Formula  Symmetry  Theory  Result
Li2AlF5  Cmcm  DFT-r2SCAN  splitting of the top two valence bands 0.00 eV
Rh4Pt4In  I4/mmm  DFT-r2SCAN  m(Rh) 0.20 Bohr magnetons; m(Pt) 0.04 Bohr magnetons
LaMgAu2Al2  P-3m1  DFT-r2SCAN  bandgap calculated with spin–orbit coupling (SOC) 0.00 eV
ZrTi5N6  C2/m  DFT-r2SCAN  Fermi-level DOS projected onto Zr 4d orbitals (per eV per Zr atom) 0.33; Fermi-level DOS projected onto Ti 3d orbitals (per eV per Ti atom) 0.78; Fermi-level DOS projected onto N 2p orbitals (per eV per N atom) 0.11